{"compound": "Bi2 Mg2 Ra1", "space_group": "P-3m1", "method": "r²SCAN+rVV10", "volume [Å3/atom]": 35.1}
{"compound": "Al1 Co1 O3", "space_group": "R3c", "method": "r²SCAN+U", "volume [Å3/atom]": 8.5}
{"compound": "Bi2 Mn2 Sr1", "space_group": "I4/mmm", "system": "transition: Néel", "method": "r²SCAN+rVV10 fit to orders, Monte Carlo", "Néel temperature from energy mapping [K]": 362}
{"compound": "Co1 Na1 S2", "space_group": "P-1", "method": "DFT (r2SCAN)", "mass per unit volume [g/cc]": 2.96, "ΔE vs. competing phases [meV atom⁻¹]": 158, "cohesive energy of the solid [eV per atom]": 3.61}
{"compound": "Au2 Cl6 Lu1 Na1", "space_group": "P-1", "method": "hybrid DFT (HSE06)", "calculated Eg^dir [eV]": 3.59}
{"compound": "Ge1 Li2 Mg1", "space_group": "F-43m", "method": "DFT (r2SCAN)", "G [GPa]": 38, "Young modulus [GPa]": 88}
{"compound": "RbLi2SrH5", "space_group": "P4/mmm", "method": "DFT (PBE)", "volume [Å3/atom]": 14.0}
{"compound": "ThGeBi", "space_group": "I4/mmm", "method": "r²SCAN+rVV10", "volume [Å3/atom]": 27.8}
{"compound": "Co3 Ni2 Y1", "space_group": "P6/mmm", "method": "DFT (r2SCAN)", "maximum local moment m_max [μB]": 1.87, "spontaneous magnetization [T]": 0.82, "magnitude of the spin polarisation of the Fermi-level density of states [%]": 68}
{"compound": "Ra(N3)2", "space_group": "C2/c", "method": "DFT (r2SCAN)", "mass per unit volume [g/cc]": 4.00, "ΔE vs. competing phases [meV atom⁻¹]": 59, "cohesive energy of the solid [eV per atom]": 4.48}
{"compound": "Hf1 La1 Nb1 O6", "space_group": "Imm2", "method": "DFT (r2SCAN)", "mass per unit volume [g/cc]": 7.91, "ΔE vs. competing phases [meV atom⁻¹]": 288, "cohesive energy of the solid [eV per atom]": 7.01}
{"compound": "Ba1 Cl6 Th1", "space_group": "P-6", "method": "r²SCAN+rVV10", "enthalpy of formation [eV per atom]": -2.75}